Calculations on K$_2$Hg$_2$Sb$_2$Te$_5$S (space group Pmn2$_1$) with r2SCANh yield an energy of formation of -0.52 eV per atom.
Calculations on Al2SnTe (space group I-42d) with HSE06+D3 yield an energy of formation of -0.10 eV per atom.
With r2SCAN+rVV10, we obtain for KTlTe (space group Pnma) an energy of formation of -0.77 eV per atom.
Calculations on potassium triselenide (space group Aea2) with r2SCAN+rVV10 yield an energy of formation of -0.94 eV per atom.
Calculations on Cr$_5$Si$_3$ (chromium silicide) (space group I4/mcm) with DFT-r2SCAN yield an energy of formation of -0.19 eV per atom. In the lab, Cr5Si3 (I4/mcm) shows a formation enthalpy of -279.6 kJ/mol (298.15 K).
With DFT-r2SCAN, we obtain for Li$_5$Mg$_2$AlP$_4$ (lithium magnesium aluminum phosphide) (space group I$\bar{4}$2m) an energy of formation of -0.87 eV per atom.
With r2SCAN+rVV10, we obtain for Ge$_3$SiH$_4$ (space group P3m1) an energy of formation of 0.10 eV per atom.
With PBE0, we obtain for AcZrNbO$_6$ (actinium zirconium niobium oxide) (space group P312) an energy of formation of -3.36 eV per atom.
Calculations on the Ir-Be compound IrBe$_2$ (space group Cmcm) with r2SCAN+rVV10 yield an energy of formation of -0.59 eV per atom.
Calculations on Zn$_4$Si$_{10}$O$_{23}$F$_2$ (space group C2) with DFT-r2SCAN yield an energy of formation of -2.76 eV per atom.
Calculations on the Ti-Fe compound Ti$_6$Fe$_7$ (space group R$\bar{3}$) with DFT-r2SCAN yield an energy of formation of -0.19 eV per atom.
Calculations on Na$_2$LiTaNb$_2$O$_6$ (space group R3m) with DFT-r2SCAN yield an energy of formation of -2.47 eV per atom.
Calculations on BiInS2 (space group P63/mcm) with DFT-PBEsol yield an energy of formation of -0.44 eV per atom.
Calculations on Mg4Ti2Ta3N9 (space group P-3m1) with DFT-r2SCAN yield an energy of formation of -1.41 eV per atom.
Calculations on MgNiP$_2$O$_7$ (space group C2) with r2SCAN+U yield an energy of formation of -2.46 eV per atom.
With DFT-r2SCAN, we obtain for BeAlF$_5$ (beryllium aluminum fluoride) (space group C2/c) an energy of formation of -3.71 eV per atom.
Calculations on ZnPtF$_6$ (zinc platinum fluoride) (space group R$\bar{3}$) with DFT-r2SCAN yield an energy of formation of -1.96 eV per atom.
Calculations on CdZn$_3$Sb$_8$ (cadmium zinc antimonide) (space group C2) with DFT-r2SCAN yield an energy of formation of -0.08 eV per atom.
With HSE06+D3, we obtain for silver nitrate phase II an energy of formation of -0.24 eV per atom. Experimentally, AgNO3 (Pbca) has a formation enthalpy of -124.4 kJ/mol (298 K).
Calculations on LiSiB$_3$ (space group R$\bar{3}$m) with DFT-r2SCAN yield an energy of formation of -0.17 eV per atom.
With r2SCAN+rVV10, we obtain for Li$_2$IrSb (lithium iridium antimonide) (space group F$\bar{4}$3m) an energy of formation of -0.46 eV per atom.
Calculations on nickeline (NiAs) (space group P63/mmc) with DFT-r2SCAN yield an energy of formation of -0.29 eV per atom. In the lab, it shows a formation enthalpy of -73.291 kJ/mol (single crystal, 298.15 K).
Calculations on Cu$_2$AsPS$_2$ (space group P3$_1$) with DFT-r2SCAN yield an energy of formation of -0.24 eV per atom.
With DFT-r2SCAN, we obtain for Mo8Ir (space group P-31m) (no spin) an energy of formation of 0.02 eV per atom.